- Zr3O4 (zirconium oxide) (space group No. 139): HSE06 hybrid DFT density of states within about 0.2 eV of the Fermi level 0.174 states/eV per atom
- V3Si2Ge4 (space group C2): r2SCAN meta-GGA mean distance from Ge to its 10 nearest neighbours 2.650 Å, mean distance from Si to its 10 nearest neighbours 2.641 Å
- ScHfMo4 intermetallic (space group No. 216): r2SCAN meta-GGA resistivity at 300 K 18 μΩ cm
- Na2CaMgAs2 (sodium calcium magnesium arsenide) (space group No. 115): PET-OMat-S (machine-learned potential) lowest optical phonon at the zone centre (negative if imaginary) 18.50 cm⁻¹
- BiSbTe2S (space group No. 10): PET-MAD-S 1.6+D3(BJ) (machine-learned potential) (remark: without LO-TO splitting) highest zone-center phonon 212 cm-1
- RbIrS2 (rubidium iridium sulfide) (space group No. 166), at the lattice parameters of KIrS2: HSE06 hybrid DFT computed smallest direct gap 2.524 eV
- NaGeH (space group No. 11), at the lattice parameters of NaSnH: HSE06 hybrid DFT computed band gap 0.0 eV
- Zr2AlIn (space group I4/mmm): DFT (PBEsol) lowest optical phonon at the zone centre (negative if imaginary) 127.4 cm⁻¹, resistivity from phonons at 300 K (in the basal plane) 17.05 μΩ cm, resistivity from phonons at 300 K (along c) 47.65 μΩ cm, electron-phonon coupling constant λ 0.394, electrons' mean free path at 300 K 6.748 nm
- Rb3Bi3Te2SSe3 (space group No. 8), at the lattice parameters of K3Bi3Te2SSe3: r2SCAN meta-GGA computed band gap 1.3 eV
- Nb2CrCN2 (space group No. 6): DFT (PBEsol) volume 10 Å³/atom
- RbK2Cu3As2 (rubidium potassium copper arsenide) (space group No. 166): DFT (PBEsol) (remark: doubtful) static dielectric constant 12
- δ-AuSn (space group P63/mmc), -0.5% uniaxial strain along [0001]: HSE12 (remark: without LO-TO splitting) highest zone-center phonon 160 cm-1
- AuIn3As2Te2 (space group P-4m2): DFT (PBEsol) (remark: without LO-TO splitting) highest zone-center phonon 205 cm-1
- TaRh (space group P21/m): DFT-LDA density of states within about 0.2 eV of the Fermi level 0.670 states/eV per atom, mean Fermi velocity 4.712 10⁵ m/s
- Mo2PtNi (space group Pmmm): DFT (PBEsol) density of states within about 0.2 eV of the Fermi level 0.805 states/eV per atom, mean Fermi velocity 3.664 10⁵ m/s, shear modulus (Hill average) 116.5 GPa, Young's modulus (Hill average) 307.1 GPa, Poisson's ratio (Hill average) 0.318, longitudinal speed of sound in a polycrystal 5.728 km/s
- Ru4CoAl5 intermetallic (space group No. 123): DFT-LDA density of states within about 0.2 eV of the Fermi level 0.704 states/eV per atom
- CuZnAs (copper zinc arsenide) (space group No. 186), (11-20) in-plane biaxial strain of +2.4%: PET-MAD-S 1.6 (machine-learned potential) lowest optical phonon at the zone centre (negative if imaginary) 35.73 cm⁻¹
- Rb3TeF (space group No. 221): HSE06 hybrid DFT computed band gap 3.0 eV
- Ti6PdSn2 intermetallic (space group No. 189): HSE06 hybrid DFT computed band gap 0.0 eV
- Y2Se3 (space group R-3c), on the lattice of Sc2Se3: r2SCAN meta-GGA mean distance to the nearest neighbour 2.658 Å, mean distance from the Y site to its 6 nearest neighbours 2.711 Å
- Ba2N2F (space group No. 15), biaxially strained by +2% in the (001) plane, cell otherwise fixed: r2SCAN meta-GGA (remark: without LO-TO splitting) highest zone-center phonon 1299 cm-1
- LuHf2Ir3Co3In3 (space group No. 44): PET-OMat-S (machine-learned potential) (remark: not the ground state) shear modulus (Hill average) 58.21 GPa, Young's modulus (Hill average) 155.3 GPa, highest zone-centre vibration of the computed cell 196.5 cm⁻¹, energy of mixing from LuIrCoIn and HfIrCoIn in the F-43m structure -11.26 meV/atom, Poisson's ratio (Hill average) 0.334, longitudinal speed of sound in a polycrystal 4.151 km/s
- SrPt3Si2 (strontium platinum silicide) (space group No. 191): optB88-vdW formation energy -0.8 eV/atom
- SnGe7C2 (space group No. 119), (100) in-plane biaxial strain of -1%: GFN1-xTB (tight binding) density of states within about 0.2 eV of the Fermi level 0.186 states/eV per atom, energy relative to the unstrained cell -0.135 meV/atom, mean in-plane stress, positive in tension -0.408 GPa